Calculated properties

When tetragonal Lu$_{2}$RhTl intermetallic in P4/mmm, #123 is calculated with r²SCAN+rVV10, the volume is 21.6 Å³ per atom.